Simulation summary

zinc blende GaN with La on 4.17% of the cation sites, stress-free, one quasi-random Ga46La2N48 cell | PBEsol (remark: not checked against measurements) | a lattice parameter 4.540 angstrom
H2S adsorbed on β-Si3N4(10-10) with 4.5 NH2 and 4.5 NH per nm², coverage 0.76 per nm², intact | r²SCAN+rVV10 | min. d(H···N), H-bond with the adsorbed molecule's S-H as the donor 1.99 angstrom | largest change in d(S–H) from the free to the adsorbed molecule 0.029 angstrom
amorphous Al₂O₃ bearing 7.2 fluorine atoms per square nanometer, surface Al atom (bonded to 2 F and 3 O, and to Cl of the adsorbate; 3.3 Å below the adsorbate-free surface's top heavy atom) beside intact adsorbed TiCl4, coverage 0.90 × 10¹⁴ cm⁻² | r²SCAN ΔSCF on r²SCAN+rVV10 geometries (remark: its lab check passed, but had no case like this; one small patch, and a learned potential made the glass; the surface is metastable, as it has a lower form; partly dissociated, with a bond stretched by over 18%; its calibration, in a metal, may not carry over; a bond of the surface opens) | binding energy Eb of the aluminum 2p3/2 level with respect to the vacuum level of the surface without adsorbates (calibrated to one measured line) 81.67 eV
restructured, hydroxylated h-La₂O₃(0001) surface bearing OH, after OH-to-Cl exchange at 7.5 sites per nm², reaction OH(surface) + 1/2 Cl2(g) → Cl(surface) + 1/2 O2(g) + 1/2 H2(g), surface unit cell of 1.20 nm² | rev-vdW-DF2//r²SCAN+rVV10 (remark: not checked against measurements; a rebuilt layer, which a real surface needn't reach) | mean reaction energy between zero coverage and this coverage 0.86 eV
the gas-phase dissociation TaF5(NH3)⁺ (in loosely held pieces) → TaF4(NH3) + F⁺ | ωB97M-V//ωB97X-D3(BJ) (remark: not checked against measurements) | ΔE of dissociation at 0 K 12.99 eV
amorphous InGaZnO4 with 6.9 OH per nm², O atom (in CH4GaO; bonded to H and Ga, and to Ga of the surface) of the adsorbed product of the step O-GaMe2* + H2O → O-GaMe(OH)* + CH4 (earlier: GaMe3 binds at O-H and loses Me as CH4), coverage 0.86 per nm² | HSE06 ΔSCF on r²SCAN+rVV10 geometries (remark: not checked against measurements; one small patch, and a learned potential made the glass; the surface is metastable, as it has a lower form; the product may have lower forms) | O 1s core-level shift with respect to O bound to 2 H atoms in gaseous H₂O -2.21 eV
dissociation of adsorbed CCCHO into adsorbed CCCO and H on Ru(101̄5) | rev-vdW-DF2 | carbon-hydrogen distance in the activated complex (bond being broken) 1.47 angstrom | TS imaginary mode frequency with a frozen slab (absolute value) 409 1/cm | net charge on the adsorbate at the saddle point (Bader partitioning) -0.95 e | zero-point energy correction to the forward activation energy -0.15 eV
Na3Hg2 (P42/mnm), r2SCAN structure | r²SCAN + spin-orbit coupling | Fermi velocity averaged over the Fermi surface 5.25 ×10⁵ m/s
O-deficient t-Hf₀.₅Zr₀.₅O₂ (P42/nmc) with 1.56% of O sites vacant and uncompensated, cell and ions relaxed to zero stress, single Hf₁₆Zr₁₆O₆₃ SQS cell | PBEsol (remark: not checked against measurements) | pseudocubic short-axis length 5.055 angstrom | intermediate pseudo-cubic cell parameter 5.055 angstrom | long-axis lattice parameter of the pseudocubic cell 5.168 angstrom
gas-phase reaction Pt(CH3)2(CO)2 → Pt(CO)2 + C2H6 | ωB97M(2)//PBE0-D3(BJ) (remark: not checked against measurements) | heat of reaction, ΔH, at 298 K 1.0 kJ/mol
antiparallel bilayer of boron phosphide on WS2 in AbA Ba stacking, sites labeled bottom to top, uppercase for anions and lowercase for cations, strained to the same lattice parameter | LDA (remark: not checked against measurements) | interlayer distance between facing atomic planes 3.401 angstrom | ΔV (top vacuum − bottom vacuum) 101.7 mV | interlayer shear mode frequency in the rigid-layer approximation 11.6 1/cm | rigid-layer breathing mode frequency 50.0 1/cm
gaseous CrCl⁻, septet, anion of: chromium monochloride | ωB97M-V//ωB97X-D3(BJ) (remark: the quintet is spin-contaminated, so the true gap may differ much; a ground state's spin is unsure) | electronic energy at spin multiplicity 5 referenced to multiplicity 7 0.00 eV
bare Mo(110) surface, reaction MoCl5 → MoCl4* + Cl* at a full inhibitor layer of isopropanol (bound by iPrOH → C3H7O* + ½ H2; 3.9 per nm²), 1.54 nm² surface unit cell | rev-vdW-DF2//r²SCAN+rVV10 (remark: not checked against measurements; other bonds change too; the inhibitors move aside, over an unknown barrier) | ΔETS (vs. separated reactants) -4.44 eV | ΔEr for forming the adsorbed products from the non-interacting reactants -4.58 eV
the reaction Rh(C2H5)F5* + H* → RhF5* + C2H6* on Rh(111) | rev-vdW-DF2 (remark: this method missed its lab check; only an estimate, as no saddle converged) | reaction barrier referenced to the separately adsorbed reactants 1.45 eV
SiO adsorbed on Ni-terminated δ-Ni2Si(100) (axes b < a < c) | rev-vdW-DF2 | minimum bond length from adsorbed-species oxygen to surface silicon 1.77 angstrom | minimum bond length from adsorbed-species oxygen to surface nickel 2.13 angstrom | minimum bond length from adsorbed-species silicon to surface nickel 2.23 angstrom | shortest bond between an Si atom of the adsorbate and an Si atom of the surface 2.70 angstrom | O–Si bond length in the adsorbate 1.74 angstrom
gaseous RuCl3⁺, triplet, cation of: ruthenium trichloride | ωB97X-D3(BJ) | ω_1 (harmonic, 6 modes in ascending order) 43 1/cm | ω_2 (harmonic, 6 modes in ascending order) 118 1/cm | ω_3 (harmonic, 6 modes in ascending order) 118 1/cm | ω_4 (harmonic, 6 modes in ascending order) 461 1/cm | ω_5 (harmonic, 6 modes in ascending order) 530 1/cm | ω_6 (harmonic, 6 modes in ascending order) 530 1/cm